Simulation summary

* Σ = 5 (310) symmetric tilt boundary about [001] in fcc copper decorated with substitutional germanium, one Ge atom per 0.20 nm² of boundary, pulled along its normal at 0 K with the lateral lattice held, 40-site bicrystal 3.6 Å across at its narrowest with boundaries 12 Å apart, strain counted from the clean bicrystal's length, tension positive: DFT (PBEsol) (remark: not fully relaxed) normal stress at 15.75% elongation 8.9 GPa, normal stress at 16.5% elongation 10.4 GPa, normal stress at 18% elongation 9.2 GPa, normal stress at 21% elongation 10.1 GPa, normal stress at 24% elongation 9.8 GPa
* perfect-lattice bcc W, pulled normal to (112) at 0 K with the lateral lattice held and no shear, in its smallest cell, which allows no slip, tension positive: RPBE normal stress at 0% elongation -0.2 GPa, normal stress at 3% elongation 12.7 GPa, normal stress at 6% elongation 22.7 GPa, normal stress at 9% elongation 30.6 GPa, normal stress at 12% elongation 35.9 GPa, normal stress at 15% elongation 39.4 GPa
* the (112)[1-10] symmetric tilt grain boundary in C11b MoSi2, pulled along its normal at 0 K with the lateral lattice held, 42-site bicrystal 4.5 Å across at its narrowest with boundaries 14 Å apart, 450 eV cutoff, strain counted from the clean bicrystal's length, tension positive: DFT (PBEsol) (remark: not fully relaxed) normal stress at 14.25% elongation 18.8 GPa, normal stress at 15% elongation 17.6 GPa
* Bi substituting for Al at the Σ9 (221)[1-10] symmetric tilt grain boundary in fcc Al, one Bi atom per 0.48 nm² of boundary, pulled along its normal at 0 K with the lateral lattice held, 80-site bicrystal 5.6 Å across at its narrowest with boundaries 14 Å apart, strain counted from the clean bicrystal's length, tension positive: DFT (PBEsol) (remark: a rearranged structure's, as it has already given way in part) normal stress at 6% elongation 3.0 GPa, normal stress at 9% elongation 5.2 GPa, normal stress at 12% elongation 6.6 GPa, normal stress at 15% elongation 7.5 GPa, normal stress at 16.5% elongation 8.1 GPa, normal stress at 17.25% elongation 8.3 GPa
* perfect crystal of L12 Al3Sc, pulled normal to (210) at 0 K with the lateral lattice held and no shear, in its smallest cell, which allows no slip, tension positive: DFT (PBEsol) normal stress at 33.75% elongation 16.5 GPa, normal stress at 34.5% elongation 16.5 GPa, normal stress at 36% elongation 16.3 GPa, normal stress at 39% elongation 15.8 GPa, normal stress at 42% elongation 15.3 GPa
* perfect crystal of C11b WSi2, pulled normal to (112) at 0 K with the lateral lattice held and no shear, in its smallest cell, which allows no slip, tension positive: RPBE normal stress at 15.75% elongation 32.5 GPa, normal stress at 16.5% elongation 32.2 GPa, normal stress at 18% elongation 31.3 GPa, normal stress at 21% elongation 28.6 GPa, normal stress at 24% elongation 26.2 GPa
* the Σ3 (111)[1-10] symmetric tilt grain boundary in fcc Ag, pulled along its normal at 0 K with the lateral lattice held, 12-site bicrystal 2.9 Å across at its narrowest with boundaries 14 Å apart, 450 eV cutoff, strain counted from the clean bicrystal's length, tension positive: DFT (PBEsol) (remark: not fully relaxed) normal stress at 18.75% elongation 10.1 GPa, normal stress at 19.5% elongation 10.3 GPa, normal stress at 21% elongation 9.8 GPa
* interstitial B at the Σ5 (310)[001] symmetric tilt grain boundary in CsCl-type NiAl, one B atom per 0.52 nm² of boundary, pulled along its normal at 0 K with the lateral lattice held, 112-site bicrystal 5.7 Å across at its narrowest with boundaries 13 Å apart, strain counted from the clean bicrystal's length, tension positive: DFT (PBEsol) normal stress at 18% elongation 21.9 GPa